First-principles data

| Compound | Space group | Case | Functional | Remark | Result |
|---|---|---|---|---|---|
| SiO2/Si(111) | - | O atom (bonded to 2 Si at 1.64 Å with an angle of 122°; 2.6 Å from the defect's centre; 2.6 Å into the amorphous SiO2 from the interface) at an O vacancy (charge 0; 2.2 Å into the amorphous SiO2 from the interface) in a stack | HSE06 ΔSCF | atoms' shifts narrowly missed their lab check; one small model of the interface | ΔBE(O 1s) vs. the interior mean of defect-free amorphous SiO2 -0.64 eV |
| wurtzite Al0.67Sc0.33N containing 8.33 at.% lanthanum relative to total cations | - | (0001) film at +1% biaxial strain, one quasi-random Al28Sc16La4N48 cell, uniform polarization reversal through the layered hexagonal structure | r2SCAN+rVV10 | - | V/N_cation at the transition state 22.70 Å³; axial ratio c/a of the saddle-point configuration 1.379; calculated band gap Eg (at the transition state) 1.5 eV |
| gas-phase reaction Si(CH2SiMe3)(NMe2)3 → Si(NMe2)3 + CH2SiMe3 | - | - | ωB97M-V//PBE0-D3(BJ) | - | enthalpy of bond dissociation at 298 K 400.8 kJ/mol; reaction Gibbs energy, ΔrG, at T = 298 K and p = 1 bar 329 kJ/mol; reaction Gibbs energy, ΔrG, at T = 500 K and p = 1 bar 281 kJ/mol; reaction Gibbs energy, ΔrG, at T = 700 K and p = 1 bar 232 kJ/mol |
| decomposition step of surface-bound cyclic CH2CH2CH2CHCH to cyclic CH2CH2CHCHCH plus adsorbed H on Al/Ni-terminated NiAl(110) | - | - | rev-vdW-DF2 | this method missed its lab check | forward barrier Ea,fwd, referenced to the adsorbed reactant 1.11 eV; ETS − E(gas-phase reactant) 0.59 eV |
| short-circuited Pd(001)/PbTiO3(001)/Pd(001) capacitor with a tetragonal P4mm film | - | 16 cation planes thick, ending in TiO2 below and PbO above, fcc Pd strained to fit the film, abrupt single-domain model, at the bottom electrode | r2SCAN+rVV10 | this method missed its lab check; carriers spilled into the film in r2SCAN+rVV10, so barriers and fields reflect a pinned band edge, not the interface; includes any change in the interface's bonding | n-type SBH difference between polarization states (away from minus toward the electrode) 1.16 eV; Φn(P away from electrode) − Φn(P toward electrode), scaled to a thick film 1.61 eV; effective screening length 0.077 Å |
| 4H-carborundum | P63mc | Cl dopant on a C site, on the hexagonal site of C, net spin 0 μB at charge +1 and 1 μB at charge 0 | HISS | the spin is unsure; such values missed their lab check | emission linewidth at 0 K for hole capture by the 0 charge state 0.50 eV |
| reaction Ti(CH3C(CH3)O)* → Ti* + CH3C(CH3)O* on Si-terminated C49-TiSi2(021) (axes a < c < b) | - | - | harmonic transition-state theory on r2SCAN+rVV10//rev-vdW-DF2 | the same calculation in rev-vdW-DF2 missed its lab check on barriers; the saddle has no imaginary mode on a rigid slab | log10 of the rate constant of the forward reaction in s⁻¹ at 200 °C -1.8; log10 of the rate constant of the forward reaction in s⁻¹ at 300 °C 0.7; log10 of the rate constant of the forward reaction in s⁻¹ at 400 °C 2.4 |
| acetone adsorbed on W(110), with half a layer of O in threefold hollows (2×1) | - | coverage 0.88 per nm², intact | r2SCAN+rVV10 | - | shortest O_ads–W_surf bond distance 2.19 Å; largest adsorption-induced change in C-O bond length 0.050 Å; largest change in C-C bond length on adsorption -0.033 Å |
| reaction of B(CH3)3 with SiH4 to form CH3B(CH3)SiH3 and CH4 in the gas phase | - | - | ωB97M-V//ωB97X-D3(BJ) | not checked against measurements | reaction enthalpy ΔHr (298 K) 30.1 kJ/mol; ΔG of reaction at 100 °C and 1 bar 27.6 kJ/mol; ΔG of reaction at 200 °C and 1 bar 26.5 kJ/mol; ΔG of reaction at 300 °C and 1 bar 25.3 kJ/mol; ΔG of reaction at 400 °C and 1 bar 24.1 kJ/mol |
| clean Si(001)-2x1 with its in-plane lattice constant changed by +1.5% | - | reaction N (adatom) + Si (top layer) → N (top layer) + Si (adatom) (incorporation of an adatom), 2.44 nm² cell | HSE06-D3(BJ)//r2SCAN+rVV10 | not checked against measurements; a bare dimer is flat rather than buckled in some state; its electronic state is in doubt; on this stretched face a flat dimer may be lower | energy change on incorporation (negative if favorable) 0.03 eV |
| β-trisilicon tetranitride | - | defect pair of a P dopant on a Si site and a C dopant on a Si site, in its lowest form at each charge | DD-r2SCAN | not checked against measurements | relaxation volume of the defect with charge +1, electron chemical potential at the VBM -7.8 Å³; relaxation volume (charge state +1, electron reservoir at the CBM) -5.6 Å³; linear strain dependence of the formation energy under in-plane biaxial tension on (001), defect charge +1, Fermi level pinned at the valence band edge 41 meV/%; strain derivative of the defect formation energy for uniaxial stress along [100] (tensile strain positive), charge state +1, EF at the VBM, minimum over defect orientations -66 meV/%; strain coefficient of the formation energy (tension positive) for uniaxial loading along [100] with free lateral relaxation, most positive over orientations, charge +1, Fermi level at EV 115 meV/% |
| an isolated pair of neutral F and Hg atoms | - | lowest electronic state found, relative to the separate atoms | scalar-relativistic MP2 | not checked against measurements | E_int at R = 0.6 Å 611.6 eV; E_int at R = 0.7 Å 355.0 eV; E_int at R = 0.8 Å 214.0 eV; E_int at R = 0.9 Å 131.8 eV; E_int at R = 1 Å 81.93 eV; E_int at R = 1.1 Å 50.52 eV |
| HfO2(-111) (monoclinic, fluorinated, F coverage 18.3 nm⁻²) | - | surface Hf atom (bonded to 3 O and 4 F, and to O of the adsorbate; 2.1 Å below the adsorbate-free surface's top heavy atom) beside intact adsorbed iPrOH, coverage 0.76 per nm² | PBEsol ΔSCF on r2SCAN+rVV10 geometries | its lab check passed, but had no case like this; the surface is metastable, as it has a lower form; a bond of the surface opens; less sure for a transition metal in a compound | binding energy offset of the hafnium 4f7/2 photoemission peak from the substrate's own peak 0.92 eV |
| m-zirconium oxide | - | defect pair of a C dopant on an O site and an Al dopant on a Zr site, charge +3, at a 3-fold site of O, C1 symmetry, local vibrational mode: the 3rd highest of 3 | PBEsol at r2SCAN's lattice | its lab check passed, but had no case like this; may lie within the host's longitudinal optical band | harmonic wavenumber ν̃ 802 cm^-1 |
| OH-terminated amorphous Ta2O5 (4.7 OH nm⁻²) | - | reaction O-H* + Ru(EtCp)2 → O-Ru(EtCp)* + EtCpH (Ru(EtCp)2 = bis(ethylcyclopentadienyl)ruthenium) at a full inhibitor layer of (dimethylamino)trimethylsilane (bound by SiMe3(NMe2) + H* → SiC3H9* + C2H7N; 3.9 per nm²), 1.27 nm² cell | optB88-vdW//r2SCAN+rVV10 | not checked against measurements; from a constrained structure, not a true saddle; one patch of a glass that a learned potential made; the slab has a lower form | ETS − E(separated reactants) 5.74 eV; transition-state destabilization by the inhibitor (positive if raised), inhibited minus uninhibited surface at their respective best sites 5.90 eV |
| low-cristobalite SiO2(101) carrying 4.9 single silanol (≡Si–OH) sites per nm² | - | etch step (*O)3Ti(OH) + HF(g) + H2O(g) → (*O)3TiF + H2O(g) + H2O(g) (HF replacing OH, with H2O as the proton's relay; Ti in place of the reacting Si atom), 1.63 nm² cell | r2SCAN+rVV10 | the saddle covers only a later part of the step | Ti-F distance at the transition state (a bond that the reaction forms) 1.81 Å; O-H distance at the transition state (a bond that the reaction forms, shorter of two) 0.96 Å; O-H distance at the transition state (a bond that the reaction forms, longer of two) 0.97 Å; fluorine–hydrogen separation in the transition state for the bond that breaks 1.97 Å; oxygen–hydrogen separation in the transition state for the bond that breaks 2.79 Å; titanium–oxygen separation in the transition state for the bond that breaks 3.15 Å |
| alpha-aluminium oxide | R-3c | Sb dopant on an Al site, net spin 1 μB at charge -3 and 0 μB at charge -4, in a metastable form at charge -3 | DD-r2SCAN | one charge is never the lowest (negative U); an unsure charge correction; such values missed their lab check | Franck–Condon energy EFC in final charge state -3, from the ground-state geometry of initial charge state -4 1.47 eV; Huang–Rhys factor on the q = -3 potential energy surface, starting from the q = -4 structure 41; 1D effective phonon energy ħΩ, charge -3, -3/-4 CCD 29 meV; Franck–Condon energy EFC in final charge state -4, from the ground-state geometry of initial charge state -3 1.55 eV; Huang–Rhys factor on the q = -4 potential energy surface, starting from the q = -3 structure 43; 1D effective phonon energy ħΩ, charge -4, -3/-4 CCD 29 meV |
| isolated neutral Ca–Zn atom pair | - | lowest electronic state found, spin-unrestricted | scalar-relativistic CCSD(T) | less sure, as one determinant describes the pair poorly; unlike r2SCAN's | net number of unpaired electrons at 0.3 Å 0.00 |
| clean Mo(110) surface | - | C atom (bonded to H and 2 C, and to 3 Mo of the surface; one of 2 alike) of intact adsorbed MgCp2, coverage 0.89 per nm² | RPBE ΔSCF on r2SCAN+rVV10 geometries | not checked against measurements; partly dissociated, with a bond stretched by over 18% | core-level C 1s binding-energy shift (relative to C bonded to H, 2 C and Mg in gaseous MgCp2, after adding the adsorbate-free surface's work function) -0.78 eV |
| InGaZnO4 quenched into the amorphous state at 3 K ps⁻¹ | - | O atom (neighbours Ga at 1.90 Å (which has 3 O), Zn at 1.97 Å (4 O), In at 2.19 Å (5 O), In at 2.32 Å (5 O); 2.32 Å from the defect) at an O vacancy (charge +1; the missing O was bonded to 1 In, 1 Ga and 2 Zn; nearest metals Ga at 1.6 Å, In at 2.1 Å, Zn at 2.5 Å, Zn at 2.5 Å and Zn at 3.7 Å) | LAK on r2SCAN geometries | not checked against measurements; a learned potential made the glass; this form is never the stable one in HSE06 | ¹⁷O a_iso -70.4 MHz; principal value of A(¹⁷O) with the smallest magnitude -59.6 MHz; intermediate-magnitude ¹⁷O A-tensor principal component -60.0 MHz; largest-magnitude ¹⁷O A-tensor principal component -91.7 MHz |
| yttrium | P63/mmc | 1/3[-12-10](10-10) slip | RPBE on r2SCAN geometries | not checked against measurements | γ_usf with in-plane atomic positions held fixed and relaxation along the plane normal 187 mJ/m² |
| gas-phase reaction Ti(NMe2)3(OAc) → Ti(NMe2)3 + OAc | - | - | PBE0-D3(BJ) | not checked against measurements | enthalpy of bond dissociation at 298 K 456.9 kJ/mol; reaction entropy at 298 K and 1 bar 192 J/(mol K) |
| Cd-substituted InP (F-43m, 3.7% Cd occupancy on the In site, 7.3×10²⁰ cm⁻³) | - | periodic array of neutral dopants, at the undoped r2SCAN+rVV10 lattice, no spin-orbit coupling | TASK on r2SCAN geometries | the same calculation in HSE06 missed its lab check | upward shift of the absorption onset energy 0.319 eV; hole optical effective mass 0.512 m₀; bare free-carrier plasmon energy 1.40 eV |
| gallium(III) nitride | - | defect pair of F in an interstitial position and F in an interstitial position, charge -1, spin 1/2, about Cs symmetry, nucleus: N with 4 Ga at 1.92 to 1.97 Å, 2.69 Å from the atom with the most spin, mean of 2 alike | DD-PBE0 on HSE06 geometries | - | isotropic hyperfine parameter A_iso of ¹⁴N 9.27 MHz; ¹⁴N anisotropic hyperfine constant b (A∥ = a + 2b) 2.88 MHz; ¹⁴N NQCC -0.56 MHz; spin-up minus spin-down electron count in the atom's Voronoi cell 0.050 electrons |
| net reaction Rh(CH2CHCH2)3 + 51/2 O3 → Rh + 9 CO2 + 51/2 O2 + 15/2 H2O (solid Rh, all other species gaseous) | - | - | rev-vdW-DF2 | this method missed its lab check, putting depositions too far uphill | ΔE_rxn (electronic) -87.90 eV; Gibbs reaction energy at 200 °C, all gases at 1 bar each -98.09 eV; Gibbs reaction energy at 300 °C, all gases at 1 bar each -100.31 eV; Gibbs reaction energy at 400 °C, all gases at 1 bar each -102.48 eV |
| gold | Fm-3m | freestanding [110]-oriented nanowire, 1.52 nm in diameter,, 30 atoms per repeat | r²SCAN | - | broken-bond fraction of the ideal bulk-truncated structure (bulk bonds ≤ 3.5 Å) 17 %; fraction of undercoordinated atoms in the ideal bulk-cut structure 53 % |
| gas-phase reaction AlH(N(CH3)2)2 → AlH2(N(CH3)2) + CH3NCH2 | - | - | PBE0-D3(BJ) | the same calculation in ωB97M-V missed its lab check | heat of reaction, ΔH, at 298 K 177.8 kJ/mol; reaction entropy at 298 K and 1 bar 163 J/(mol K) |
| diamond cubic Si | Fd-3m | Sb on Si's site next to interstitial Cl, net spin 1 μB at charge +1 and 0 μB at charge 0, in a metastable form at charge 0 | DD-r2SCAN | one charge is never the lowest (negative U); the pair isn't bound at some charges; such values missed their lab check | vertical emission energy for radiative electron capture at charge state +1 0.11 eV; Franck-Condon photoionization energy for electron release from charge 0 0.63 eV; vertical emission energy for radiative capture of a hole by the defect in charge state 0 0.51 eV; vertical optical transition energy for hole ionization at q = +1 1.03 eV |
| tetragonal HfO2 (P42/nmc) whose cation sites are 3.12% La and 3.12% Gd and whose O sites are 1.56% vacant for charge compensation | - | stress-free, one quasi-random Hf30LaGdO63 cell | LDA | not checked against measurements; the tetragonal cell is distorted, and is tetragonal only on average | minimum pseudocubic lattice parameter 5.048 Å; middle pseudocubic lattice parameter 5.049 Å; largest pseudocubic lattice parameter 5.111 Å |
| SiON wet-etch step in which HF2⁻ cleaves the Si-N bond of the model cluster Si(OSiH3)(NH2)2-NHSiH3 in water | - | 3 further explicit waters, etchant at 1 mol/L, associative path | ωB97M-V/SMD//B3LYP-D4 | this method missed its lab check | Gibbs free energy of the product complex relative to the separated reactants at 25 °C -47.7 kJ/mol |
| Al at the Σ5 [001] symmetric tilt grain boundary with (310) boundary plane in fcc Cu | - | 1.24 solute atoms per nm² | PBEsol | the same calculation in r2SCAN missed its lab check | E_seg at the most stable site (reference: most stable site in bulk Cu, negative = bound) -0.25 eV |
| bare TiN(100) | - | F atom (bonded to W, and to Ti of the surface; one of 4 alike) of intact adsorbed WF6, coverage 0.86 per nm² | r2SCAN ΔSCF on r2SCAN+rVV10 geometries | not checked against measurements | F 1s core-level shift (CLS) from F bound to W in gas-phase WF6 after conversion to the vacuum scale by adding the adsorbate-free surface's work function -5.93 eV; F 1s binding-energy shift excluding final-state relaxation, relative to F bound to W in gaseous WF6 and aligned to the vacuum level by adding the adsorbate-free work function -3.28 eV; electronic relaxation part of the work-function-corrected fluorine 1s XPS shift vs. F attached to W in WF6 vapour (Φ of the adsorbate-free surface added) -2.65 eV |